Calculated properties

transition-state theory with Eckart tunneling on PBE0-D3(BJ)//ωB97X-D3(BJ) gives the gas-phase silylation BCl3 + SiH2Cl2 → BCl2SiHCl2 + HCl (remark: not checked against measurements) a log10 of the rate constant in cm³ molecule⁻¹ s⁻¹ (100 °C, high-pressure limit) of -36.7, a log10 of the rate constant in cm³ molecule⁻¹ s⁻¹ (200 °C, high-pressure limit) of -31.9, a log10 of the rate constant in cm³ molecule⁻¹ s⁻¹ (300 °C, high-pressure limit) of -28.8 and a log10 of the rate constant in cm³ molecule⁻¹ s⁻¹ (400 °C, high-pressure limit) of -26.6.
r2SCAN+rVV10 gives Nb,N-codoped monoclinic ZrO₂ (P21/c) with Nb on 3.12% of cation sites and N on 1.56% of anion sites (stress-free, Zr₃₁NbO₆₃N SQS supercell, one configuration) (remark: not checked against measurements) an energy relative to the polar Pca21 phase of -36.9 meV per formula unit.
B2GP-PLYP-D3(BJ)//ωB97X-D3(BJ) gives the gas-phase dissociation ZnH(hmds) → Zn(hmds) + H (hmds: bis(trimethylsilyl)amido) (remark: not checked against measurements) a bond dissociation energy at 0 K of 3.40 eV.
HSE06 on r2SCAN geometries predicts that an excess La atom dissolved in methylated organosilicate (SiCOH), one –CH3 per Si (averaged over the lowest-energy site in each cell) (remark: not checked against measurements; the glass is a bond-switching model) has a transition level above valence band (+2/+1) of 2.14 eV and a transition level above valence band (+1/0) of 5.26 eV.
rev-vdW-DF2 predicts that the conversion of surface-bound Al(CH₃)₃ and MoO₂Br₂ into surface-bound Al(CH₃)₃Br and MoO₂Br on Mo(321) (remark: this method puts whole depositions too far uphill) has a reaction energy (each species adsorbed separately) of 0.88 eV.
r2SCAN-D4//ωB97X-D3(BJ) gives the CO⁺ + Cl + 2e⁻ channel in electron ionization of gaseous ClCO (remark: not checked against measurements) a thermochemical threshold energy at 0 K of 14.62 eV.
RPBE//rev-vdW-DF2 predicts that atomic Cu adsorbed on Al-terminated θ-CuAl2(001) precovered with 10.9 Al per nm² (cell cross-section 1.46 nm^2) (remark: the same calculation in rev-vdW-DF2 missed its lab check on clean surfaces; the surface itself rearranges) has a change in adsorption energy from the clean surface (positive if weaker) of -0.84 eV.
rev-vdW-DF2 predicts that an ordered monolayer of the thiol C2H6S (R-SH → RS* + H*, R = ethyl, H* on a surface anion) on clean (101) facet of anatase-phase TiO₂ (molecules packed at 2.58 per nm², 1 to a cell) (remark: not checked against measurements; protons moved, so the layer isn't quite the equation's product) has a reaction energy per molecule (from the uncoated surface and the gas, negative if favourable) of -0.93 eV and a reaction energy per area (from the uncoated surface and the gas, negative if favourable) of -2.4 eV/nm².
r2SCAN gives h-BN-like GaN with 16.7% Lu substitution on the cation sublattice, layers constrained to be planar (epitaxially strained to the (0001) plane of the wurtzite phase at +2% biaxial strain, single Ga₄₀Lu₈N₄₈ SQS) (remark: not checked against measurements) an energy relative to the wurtzite film of 362.1 meV per formula unit.
r2SCAN-D4//ωB97X-D3(BJ) gives gaseous MoO(NMe2) (name: (dimethylamido)oxomolybdenum) (remark: the doublet is spin-contaminated, so the true gap may differ much) an electronic energy of the doublet relative to the quartet of 0.49 eV.
r2SCAN predicts that a (202̄3) twin in TaN (WC prototype) (remark: a lower structure may exist) has a radius of the largest interstitial hole, to the nearest nucleus of 2.20 Å.
LAK + Landauer transport gives the hcp Ru(0001) / 7.2 C atoms per nm² / CsCl-type RuAl(110) junction (stacking listed from the bottom, 15:8 coincidence supercell, up to 2% strain, close-packed rows aligned) (remark: the same calculation in r2SCAN missed its lab check on sharp joins of pure metals; an idealized interface) a specific resistance of 1.82 fΩ m², a mean electron reflection probability (incident from the lower Ru) of 76.0 %, a mean electron reflection probability (incident from the upper RuAl) of 70.1 % and a Landauer conductance per area of 0.4007 ×10¹⁵ S/m².
scalar-relativistic PBE0 predicts that a neutral Zn atom interacting with a second neutral Zn atom in vacuum (zero of energy at infinitely separated atoms, lowest electronic state obtained) (remark: not checked against measurements) has an interaction energy (0.6 Å apart) of 773.5 eV, an interaction energy (0.7 Å apart) of 455.2 eV, an interaction energy (0.8 Å apart) of 271.8 eV, an interaction energy (0.9 Å apart) of 167.3 eV, an interaction energy (1 Å apart) of 102.6 eV and an interaction energy (1.1 Å apart) of 63.30 eV.
rev-vdW-DF2 gives adsorbed H atom on Cl-precovered Ru(0001), Cl precoverage 6.9 × 10¹⁴ cm⁻² (cell cross-section 1.02 nm^2) a shortest bond from adsorbate H to surface Ru of 1.84 Å.
LC-ωPBE-D3(BJ)/SMD//B3LYP-D4 gives the aqueous-phase silicon–germanium bond oxidation of Si(OSiH₃)(GeH₃)₂-GeH₃ (a model cluster for SiGe covered by its native oxide) with peracetic acid as the oxidizer (microsolvated by 3 additional waters, 1 mol/L etchant, concerted oxidation) (remark: this method missed its lab check) a Gibbs energy of the reactant complex relative to the separated reactants (25 °C) of 21.7 kJ/mol, a Gibbs energy of the transition state relative to the separated reactants (Si-O forms, Ge-O forms, Si-Ge breaks, O-O breaks and H transfer, 25 °C) of 117.8 kJ/mol and a Gibbs energy of the product complex relative to the separated reactants (25 °C) of -426.2 kJ/mol.
LDA gives the noncentrosymmetric orthorhombic Pca2₁ polymorph of ZrO₂ (film orientation (111), biaxial strain -3%, domain state: single, tensor axes: 1 = long axis, 3 = P direction from the fluorite reference) (remark: not checked against measurements) a piezoelectric constant e33 of -2.99 C/m², a piezoelectric constant e31 of -0.93 C/m², a piezoelectric constant e32 of -2.18 C/m², a piezoelectric constant e15 of -0.10 C/m² and a piezoelectric constant e24 of 0.82 C/m².
LAK on r2SCAN geometries gives an O atom (bonded to 2 In and 2 Zn; 3.93 Å from the defect) at interstitial H (charge -1; as a hydroxyl; nearest metals In at 2.6 Å, Zn at 2.6 Å, Ga at 3.0 Å, Ga at 3.0 Å and Ga at 3.1 Å) in low-density amorphous InGaZnO₄ (5.24 g/cm³) (remark: such values missed their lab check; a learned potential made the glass; metals trap two of the electrons, and in HSE06 such forms are almost never as stable as charge +1) a quadrupole coupling C_Q of ¹⁷O of -1.47 MHz.
PW6B95-D3(BJ)//ωB97X-D3(BJ) predicts that the gas-phase silylation Ru(CH3)Cp(CO)2 + SiH4 → Ru(SiH3)(CH3)(CO)2 + CpH (remark: not checked against measurements; the saddle lies below the separated products; part of the path wasn't followed, so the barrier may be higher) has an activation enthalpy at 298 K (from separated reactants, singlet path) of 160.8 kJ/mol.
PBEsol on HSE06 geometries gives the point defect Cu_Hf in monoclinic HfO₂ (P2₁/c) (charge -2, spin 1/2, about C1 symmetry, nucleus: O with 4 Hf at 2.12 to 2.25 Å, 4.4 Å from the atom with the most spin) an isotropic ¹⁷O hyperfine coupling a of -3.26 MHz, an axial ¹⁷O hyperfine coupling b (A∥ = a + 2b) of -1.71 MHz, a quadrupole coupling eQVzz/h of ¹⁷O of -0.76 MHz and a net spin on the atom (in its Voronoi cell) of 0.011 electrons.
LAK on r2SCAN geometries predicts that Ge-substituted R3m InGaZnO₄ (Zn-site fraction 6.25%, dopant density 7.7×10²⁰ cm⁻³) (crystalline, separate Ga and Zn layers, periodic dopants (q = 0), undoped r2SCAN cell, w/o SOC) (remark: not checked against measurements) has a Fermi level above the conduction band edge (undoped host with as many electrons in rigid bands) of 1.387 eV and a density of states at the Fermi level (undoped host with as many electrons in rigid bands) of 2.2e+21 per eV per cm³.
PBEsol ΔSCF on r2SCAN geometries predicts that the point defect Ptᵢ in alpha-Al₂O₃ (R3̄c) (charge 0, atom: Al with 3 O at 1.73 to 1.83 Å and 1 Pt at 2.20 Å, 2.2 Å from the defect) (remark: such values missed their lab check, which had only other elements) has a core-level Al 2p binding-energy shift (relative to the perfect crystal) of -0.52 eV.
RPBE//r2SCAN+rVV10 predicts that the removal of one surface atom as NH3(g) on NH₂/NH-bearing a-Si₃N₄ + 0.9 HCl(ads)/nm² in a rearranged geometry (1.16 nm^2 surface supercell) (remark: not checked against measurements; a rebuilt layer, which a real surface needn't reach; an upper bound; one patch of a glass that a learned potential made) has a removal energy (at the easiest site found, with any ligands taken from the surface) of 2.31 eV.
HSE06 predicts that interstitial molecular N₂ in amorphous In-Ga-Zn-O with In:Ga:Zn of 3:1:1 (relative to N₂ gas with EF at the conduction band minimum, for a void-adjacent site whose q = 0 configuration is N₂ bound end-on to Zn at 2.47 Å, distal N not metal-bound) (remark: a learned potential made the glass; not checked against measurements; without dispersion; one site in one model) has a formation energy (charge 0) of 1.55 eV.
HSE06 gives wurtzite AlN with 8.33% Be and 8.33% Sn on the cation sublattice (σ = 0, monodomain, single SQS configuration, Al₄₀Be₄Sn₄N₄₈) (remark: the same calculation in r2SCAN+rVV10 missed its lab check) a piezoelectric constant d33 of 6.1 pm/V, a piezoelectric constant d31 of -2.4 pm/V, a piezoelectric constant d15 of -2.7 pm/V and a piezoelectric constant d33,f of a clamped film (along c) of 4.56 pm/V.
ωB97M-V/C-PCM//B3LYP-D4 predicts that the aqueous cleavage of the Si-O bond of Si(OH)3-OSO2OH (a cluster model of SiO2 in sulfuric acid) by water (helped by H3PO4) (with 3 extra explicit water molecules and 1 M etchant, via an associative route) (remark: this method missed its lab check) has a Gibbs energy barrier at 25 °C (largest rise from the reactants or any minimum reached first) of 43.9 kJ/mol and a log10 of the Eyring rate per bond in s⁻¹ (25 °C, 1 mol/L of etchant) of 5.1.
scalar-relativistic r2SCAN gives the Ge–Zr pair (neutral atoms, isolated) (lowest-lying electronic state obtained) an energy of the next electron configuration found above the lowest (1.8 Å apart) of 0.49 eV, an energy of the next electron configuration found above the lowest (2 Å apart) of 0.49 eV and an energy of the next electron configuration found above the lowest (2.2 Å apart) of 0.02 eV.
transition-state theory on r2SCAN+rVV10 gives the reaction Br* + H* → HBr(g) (recombinative desorption) at an atom of a step's edge and the lower terrace's nearest (Si-Br and C-H) on otherwise H-covered 4H-SiC(000-1) with bilayer steps (2.62 nm² cell) (remark: this method missed its lab check on barriers; a spin crossing wasn't calculated; the products lie above the transition state) a log10 of the rate constant of crossing the barrier in s⁻¹ (1100 °C) of 0.3, a log10 of the rate constant of crossing the barrier in s⁻¹ (1350 °C) of 2.6 and a log10 of the rate constant of crossing the barrier in s⁻¹ (1600 °C) of 4.3.
HSE06 predicts that a Si_Ga-Oᵢ pair in β-Ga₂O₃ (charge 0, spin 1/2, on the Ga site with 4 O at a mean 1.84 Å, about C1 symmetry, nucleus: Si with 5 O at 1.69 to 1.76 Å, part of the defect, 1.7 Å from the atom with the most spin) (remark: this charge is never the stable one) has a net spin on the atom (in its Voronoi cell) of -0.013 electrons, a net s spin on the atom (in its PAW sphere) of -0.004 electrons, a net p spin on the atom (in its PAW sphere) of -0.007 electrons and a net d spin on the atom (in its PAW sphere) of -0.001 electrons.
ωB97M-V//ωB97X-D3(BJ) predicts that the gas-phase dissociation BMe(OMe)2⁺ → BMe(OMe) + OCH3⁺ (rearranged) (remark: not checked against measurements) has a dissociation energy at 0 K of 3.00 eV.
harmonic transition-state theory on r2SCAN+rVV10//rev-vdW-DF2 gives SiClF₂* -> SiF₂* + Cl* on δ-Ni₂Si(100) with Ni termination, in the b < a < c setting (remark: the same calculation in rev-vdW-DF2 missed its lab check on barriers) a log10 of the forward rate constant in s⁻¹ (200 °C) of 8.1, a log10 of the forward rate constant in s⁻¹ (300 °C) of 9.0, a log10 of the forward rate constant in s⁻¹ (400 °C) of 9.5 and a log10 of the backward rate constant in s⁻¹ (300 °C, per site at unit coverages) of 9.1.
ωB97M-V/SMD//B3LYP-D4 predicts that Si-H bond cleavage in SiH₂(GeH₃)-H (SiGe cluster model) by aqueous OH⁻ (with 3 extra explicit water molecules and 1 M etchant, via an associative route) (remark: this method missed its lab check; the change with temperature is unreliable) has a Gibbs energy barrier at 80 °C (largest rise from the reactants or any minimum reached first) of 77.7 kJ/mol and a log10 of the Eyring rate per bond in s⁻¹ (80 °C, 1 mol/L of etchant) of 1.4.
CCSD(T)//ωB97X-D3(BJ) predicts that the gas-phase dissociative electron attachment e⁻ + ZnEt(NHMe) → Zn(NHMe) + C2H5⁻ (remark: not checked against measurements) has a thermochemical threshold energy at 0 K of 3.35 eV.